Computed values

Q: What does r2SCAN give for TlLuW₂O₈ (C2/c, No. 15)?
A: The net magnetization is 0.0 μ_B/atom.

Q: What does r2SCAN+U give for Mg₃Ni(O₂)₄ (R3̄, No. 148)?
A: The net magnetization is 0.0 μ_B/atom.

Q: What does r2SCAN give for K₂PdSi₅S₁₂ (P4/nbm, No. 125)?
A: The net magnetization is 0.0 μ_B/atom.

Task: estimate the HSE06 result for MgZnInIrTeO₈ (P2₁, No. 4).
Answer: net magnetization 0.0 μ_B/atom